Crystal	Space group	Case	Functional	Remark	WF [eV]
VW2Si6	I4/mmm	(110) surface plane, 9.0 Å film	r2SCAN	-	4.26
Nb2GaC	R-3m	(11-20) surface, 4.7 Å film	r2SCAN	-	3.58
Fe2Mo	P63/mmc	(10-10) surface plane, 8.0 Å film	PBEsol	-	4.48
ScAsS	P4/nmm	(100) surface plane, 9.1 Å film	PBEsol	-	4.96
TiNb	I4/mmm	(110) surface plane, 4.9 Å film	r2SCAN	-	3.45
ScRh4	I4/m	(110) surface plane, 8.6 Å film	PBEsol	-	4.86
Y3RhNi	P21/m	(010) surface plane, 3.9 Å film	HSE06	-	2.80
MoNiAs	P-62m	(10-10) surface plane, 10.3 Å film	PBEsol	-	4.30
TiV4Cr	C2/m	(010) surface plane, 8.3 Å film	r2SCAN+rVV10	-	4.70
Sc5Cu4Al	P4/mmm	(101) surface plane, 12.6 Å film	LDA	-	3.81
TaNiSi	Pnma	(100) surface plane, 12.3 Å film	PBEsol	-	4.91
RuRh8	I4/mmm	(100) surface plane, 12.0 Å film	HSE06	-	4.28
Ta2Nb2CrN5	I4mm	(110) surface plane, 6.5 Å film	HSE06	not the ground state; doubtful: this k-mesh is coarse for a metal	2.64
Nb8Ru	-	(101) surface slab, about 9 Å thick ({310} on the underlying cubic axes), with Ta for the outermost Nb	HSE06	doubtful: this k-mesh is coarse for a metal	3.78
MgV5Ru6	-	(001) surface slab, about 13 Å thick ({110} on the underlying cubic axes)	r2SCAN	-	4.90
TiRh2Al	I4/mmm	(100) surface plane, 6.2 Å film	HSE06	-	4.41
ScTiIr	-	(001) surface slab, about 8 Å thick (on the ordered crystal's own axes)	HSE06	-	3.15
Zr2Ni2In	Cmmm	(110) surface plane, 11.3 Å film	HSE06	-	3.67
RhNi2Al3	P4/mmm	(101) surface plane, 13.8 Å film	HISS	-	4.32
Ru5Pt4	I4/mmm	(001) surface plane, 5.7 Å film	r2SCAN	-	5.09
Au2Al	Pnma	(001) surface plane, 8.9 Å film	r2SCAN+SOC	-	4.76
MgPt5Pd2	I4/mmm	(100) surface plane, 5.8 Å film	BEEF-vdW	-	5.29
ZrB2	-	(10-11) surface slab, about 13 Å thick, with Ti for the outermost Zr	HSE06	-	4.71
RuGeSi	P4/nmm	(001) surface plane, 21.5 Å film	mBEEF	-	5.02